Formula & Space group & Case & Method & Remark & Result \\
\hline
LaCoIr & Imma & - & DFT-LDA & - & electronic DOS in a window of about ±0.2 eV centered on the Fermi energy 1.039 states/eV per atom \\
Ni$_{5}$Pd & C2/m & fixed FeNi$_{5}$ cell & DFT (r2SCAN) & - & electronic DOS in a window of about ±0.2 eV centered on the Fermi energy 1.206 states/eV per atom; electron spin polarization in an energy window around E$_{F}$ -77.87 %; largest atomic spin magnetic moment 0.744 Bohr magnetons \\
Cd$_{4}$Pb$_{2}$Se$_{3}$Te$_{3}$ & Cm & - & DFT (PBEsol) & - & min. Se–1NN distance 2.645 angstrom; maximum distance from Se to its first-shell neighbors 2.834 angstrom \\
CoCa$_{2}$PO$_{6}$ & Fm$\bar{3}$m & - & DFT (PBEsol) & - & bulk modulus 190 GPa \\
PuAl3 & Pm-3m & +3% biaxial strain in the (001) plane & hybrid DFT (HSE06) & doubtful: the cells may be in different spin or electronic states, so their differences needn't come from the stated change & electronic DOS in a window of about ±0.4 eV centered on the Fermi energy 0.540 states/eV per atom \\
AgNaKRbF$_{6}$ & F$\bar{4}$3m & - & DFT (r2SCAN) & - & electronic DOS in a window of about ±0.2 eV centered on the Fermi energy 0.916 states/eV per atom \\
NiLuC$_{2}$ & P4/nmm & fixed ScNiC$_{2}$ cell & DFT (r2SCAN) & - & average nearest-neighbour interatomic distance 1.768 angstrom; mean Lu-site bond distance (CN = 5) 2.351 angstrom \\
SrCu3Ge4O12 & Im-3 & on the lattice of SrCu3Sn4O12 & DFT (PBEsol) & doubtful: two programs disagree under PBEsol & G$_{Hill}$ 48.86 GPa; polycrystalline Young's modulus (Hill) 125.3 GPa; elastic constant C$_{11}$ 162.6 GPa; elastic constant C$_{12}$ 62.80 GPa; elastic constant C$_{44}$ 48.18 GPa; Poisson's ratio (Hill) 0.283 \\
YZrN2 & P4/mmm & - & DFT (r2SCAN) & - & unit-cell edge length a 3.343 angstrom; c-axis length 4.723 angstrom; mass density 6.548 g/cc; average nearest-neighbour interatomic distance 2.361 angstrom \\
TaS & P6$_{3}$/mmc & - & vdW-DF2 & - & bulk modulus 155 GPa \\
NbRu5Al4 & P4/mmm & - & WC+SOC & - & electronic DOS in a window of about ±0.2 eV centered on the Fermi energy 0.622 states/eV per atom \\
NiBaCl$_{6}$ & R$\bar{3}$m & P = 2 GPa & PBEsol+DMFT & - & calculated bandgap 0.49 eV \\